According to r2SCAN meta-GGA, monoclinic TeS7 (Cm, #8) has a hole effective mass in the heaviest direction of 18.35 mₑ, a smallest vertical energy distance from the hole band to the next band near the VB edge of 0.54 eV and a minimum interband spacing to the next-higher band over near-edge electron states of 0.71 eV. According to r2SCAN meta-GGA, Li3GaAs2 (Cmce) has a magnetic moment per atom of 0.00 μB/atom. According to DFT (PBE), hexagonal Mg6NiGa2 (P-62m, #189) has a magnetic moment per atom of 0.00 μB/atom. At the phonons alone in r²SCAN, at 300 K level, tetragonal CaPd2B2C (I4/mmm, #139) shows a r2SCAN electron mean free path at room temperature of 9.9 nm.